DFT results

## HfO2 in Pca21, Ti on Hf's site, charge +1, spin 1/2, about C1 symmetry, nucleus: O with 2 Hf at 2.13 to 2.26 Å, 1 Ti at 2.14 Å and 1 O at 2.29 Å, with the most spin
HSE06 hybrid DFT results
remark: a lower, rearranged state exists; the electron may be partly the host's own
l = 1 component of the spin population in the atom's PAW sphere: 0.500 electrons

## β-Ga2O3 in C2/m, Ca on Ga's site next to Ti on Ga's site, charge +1, spin 1/2, on the Ga site with 6 O at a mean 2.00 Å and the Ga site with 6 O at a mean 2.00 Å, about C1 symmetry, nucleus: O with 2 Ga at 1.91 to 2.07 Å and 1 Ca at 2.30 Å, with the most spin
HSE06 hybrid DFT results
l = 1 component of the spin population in the atom's PAW sphere: 0.676 electrons

## α-Al2O3 in R-3c, Ga on Al's site next to interstitial Cu, charge +2, spin 1/2, about C1 symmetry, nucleus: O with 4 Al at 1.89 to 2.07 Å and 1 Cu at 2.04 Å, 2.04 Å from the atom with the most spin
HSE06 hybrid DFT results
l = 1 component of the spin population in the atom's PAW sphere: 0.013 electrons

## bixbyite diindium trioxide, zinc–nitrogen defect pair (ZnIn–NO), charge +1, spin 1/2, on the In site with 6 O at a mean 2.19 Å, about C1 symmetry, nucleus: O with 1 Zn at 2.02 Å and 3 In at 2.13 to 2.24 Å, 3.16 Å from the atom with the most spin
HSE06 hybrid DFT results
l = 1 component of the spin population in the atom's PAW sphere: 0.017 electrons

## hafnon (hafnium(IV) silicate), vacancy–lanthanum defect pair (VO–LaHf), charge -2, spin 1/2, about Cs symmetry, nucleus: O with 1 Si at 1.72 Å and 2 Hf at 2.07 to 2.19 Å, 4.34 Å from the atom with the most spin, mean of 2 alike
HSE06 hybrid DFT results
l = 1 component of the spin population in the atom's PAW sphere: 0.009 electrons

## rutile SnO2 in P42/mnm, Cr on Sn's site, charge -1, spin 3/2, about D2h symmetry, nucleus: O with 1 Cr at 2.02 Å and 2 Sn at 2.04 Å, 2.02 Å from the atom with the most spin, mean of 2 alike
HSE06 hybrid DFT results
l = 1 component of the spin population in the atom's PAW sphere: -0.005 electrons

## boron nitride in No. 216, hydrogen–magnesium defect pair (H$_{\mathrm{i}}$–Mg$_{\mathrm{B}}$), charge -1, spin 1/2, about C3v symmetry, nucleus: N with 4 B at 1.54 to 1.57 Å, 3.17 Å from the atom with the most spin, mean of 3 alike
HSE06 hybrid DFT results
remark: this charge is never the stable one
l = 1 component of the spin population in the atom's PAW sphere: 0.006 electrons

## monoclinic zirconium(IV) oxide, zirconium-site indium (InZr), charge 0, spin 1/2, about C1 symmetry, nucleus: O with 2 Zr at 2.04 to 2.11 Å and 1 In at 2.10 Å, 2.72 Å from the atom with the most spin
HSE06 hybrid DFT results
remark: a lower, rearranged state exists
l = 1 component of the spin population in the atom's PAW sphere: 0.027 electrons

## wurtzite aluminium nitride, sulfur–germanium defect pair (SN–GeAl), charge +1, spin 1/2, about Cs symmetry, nucleus: N with 3 Al at 1.88 to 1.92 Å and 1 Ge at 1.90 Å, 1.9 Å from the atom with the most spin, mean of 2 alike
HSE06 hybrid DFT results
remark: this charge is never the stable one
l = 1 component of the spin population in the atom's PAW sphere: 0.077 electrons

## sinoite (disilicon dinitride oxide), oxygen–nitrogen defect pair (ON–NO), charge -1, spin 1/2, about C1 symmetry, nucleus: N with 3 Si at 1.72 to 1.75 Å, 1.75 Å from the atom with the most spin, the higher in isotropic coupling's size of 2 such
HSE06 hybrid DFT results
remark: this charge is never the stable one
l = 1 component of the spin population in the atom's PAW sphere: 0.037 electrons

## rutile titanium(IV) oxide in No. 136, titanium-site manganese (MnTi), charge +1, spin 2, about C1 symmetry, nucleus: O with 3 Ti at 1.94 to 1.99 Å, 4.13 Å from the atom with the most spin, mean of 4 alike
HSE06 hybrid DFT results
remark: a lower, rearranged state exists
l = 1 component of the spin population in the atom's PAW sphere: 0.019 electrons

## C-type yttrium sesquioxide, hafnium–fluorine defect pair (HfY–FO), charge -2, spin 1, on the Y site with 6 O at a mean 2.28 Å, about C1 symmetry, nucleus: O with 4 Y at 2.21 to 2.32 Å, 2.23 Å from the atom with the most spin
HSE06 hybrid DFT results
l = 1 component of the spin population in the atom's PAW sphere: 0.015 electrons

## α-quartz germanium(IV) oxide in No. 152, silicon–hafnium defect pair (SiGe–HfGe), charge +1, spin 1/2, about C1 symmetry, nucleus: O with 1 Si at 1.69 Å and 1 Hf at 2.10 Å, with the most spin
HSE06 hybrid DFT results
remark: HSE06, which gave the structure, may spread the hole too far
l = 1 component of the spin population in the atom's PAW sphere: 0.612 electrons

## wurtzite GaN in P63mc, Sc on Ga's site next to Zn on Ga's site, charge 0, spin 1/2, about Cs symmetry, nucleus: N with 3 Ga at 1.95 Å and 1 Zn at 2.22 Å, with the most spin
HSE06 hybrid DFT results
l = 1 component of the spin population in the atom's PAW sphere: 0.387 electrons

## ordered Hf$_{0.5}$Zr$_{0.5}$O$_{2}$ in No. 7, hafnium-site chromium (CrHf), polar orthorhombic phase, Hf and Zr in alternate (001) planes, charge 0, spin 1, about C1 symmetry, nucleus: O with 1 Cr at 1.96 Å, 1 Hf at 2.03 Å and 1 Zr at 2.15 Å, 1.96 Å from the atom with the most spin
HSE06 hybrid DFT results
l = 1 component of the spin population in the atom's PAW sphere: -0.003 electrons

## alpha-quartz silicon(IV) oxide, sulfur–phosphorus defect pair (SO–PSi), charge 0, spin 1/2, about C1 symmetry, nucleus: O with 1 P at 1.63 Å and 1 Si at 1.64 Å, 1.63 Å from the atom with the most spin
HSE06 hybrid DFT results
remark: this charge is never the stable one
l = 1 component of the spin population in the atom's PAW sphere: 0.114 electrons

## wurtzite zinc monoxide, magnesium–lithium defect pair (MgZn–LiZn), charge 0, spin 1/2, about Cs symmetry, nucleus: O with 3 Zn at 2.01 to 2.02 Å, with the most spin
HSE06 hybrid DFT results
l = 1 component of the spin population in the atom's PAW sphere: 0.602 electrons

## beta-trisilicon tetranitride, interstitial silver (Ag$_{\mathrm{i}}$), charge -2, spin 1/2, about Cs symmetry, nucleus: N with 3 Si at 1.73 to 1.77 Å, 3.38 Å from the atom with the most spin, mean of 2 alike
HSE06 hybrid DFT results
remark: this charge is never the stable one
l = 1 component of the spin population in the atom's PAW sphere: 0.014 electrons

## tetragonal strontium titanium trioxide, titanium-site ruthenium (RuTi), charge +1, spin 3/2, about C1 symmetry, nucleus: O with 1 Ru at 1.91 Å, 1 Ti at 2.07 Å and 2 Sr at 2.66 to 2.74 Å, 1.91 Å from the atom with the most spin
HSE06 hybrid DFT results
remark: some of the distortion may be the host's own
l = 1 component of the spin population in the atom's PAW sphere: 0.127 electrons

## zircon (ZrSiO$_{4}$), lanthanum–fluorine defect pair (LaZr–FO), charge -1, spin 1/2, about Cs symmetry, nucleus: O with 1 Si at 1.61 Å and 2 Zr at 2.18 to 2.21 Å, 2.21 Å from the atom with the most spin, mean of 2 alike
HSE06 hybrid DFT results
remark: this charge is never the stable one
l = 1 component of the spin population in the atom's PAW sphere: 0.002 electrons